DFT results

crystal, space group, case, method, remark, result
Al1 Cl2 O2 Sc1, "Pmm2, #25", -, r2SCAN+D3(BJ), without LO-TO splitting, highest zone-center phonon frequency 701 cm⁻¹
Br3 Cl3 Rb2 V2, "Pm, #6", -, HSE03, not the ground state, largest spin moment on one atom 2.636 μB
CaMgAsCl, R-3m, at 6 GPa, LDA (VWN), -, calculated smallest direct gap 2.483 eV
Ca2 Si1 Zn1, "Amm2, #38", -, PET-MAD-S 1.6 (machine-learned potential), without LO-TO splitting, highest zone-center phonon frequency 281 cm⁻¹
Ba1 Hg1 P2 Sr1, "Cmc2_1, #36", -, r²SCAN, -, lattice constant a 4.421 Å; lattice constant b 17.25 Å; lattice constant c 7.493 Å; density 5.665 g/cm³; mean distance to the nearest neighbour 2.856 Å
Pd1 Pt1 Se4, "C2/m, #12", +1.5% (100) biaxial strain, r2SCAN+D3(BJ), -, calculated band gap 0.00 eV
CaCdGe, P4/nmm, on the lattice of CaMgGe, HSE06, -, density of states within about 0.2 eV of the Fermi level 0.133 states/eV per atom
Mg3 O5 Zn2, "C2/m, #12", -, MS0, -, formation energy -2.30 eV per atom
WTlOBr4, C2/m, -0.8% biaxial strain in the (100) plane, rVV10, -, lowest optical phonon at the zone centre (negative if imaginary) 35.91 cm⁻¹
Ir3Ni, R-3m, -, WC, -, density of states within about 0.2 eV of the Fermi level 1.237 states/eV per atom; mean Fermi velocity 4.137 10⁵ m/s; largest spin moment on one atom 0.000 μB
Nb2 Si1, "P-62m, #189", -, r2SCAN+SOC, -, formation energy -0.55 eV per atom
Ac2NOCl, I-4m2, -, r2SCANh, -, calculated band gap 1.89 eV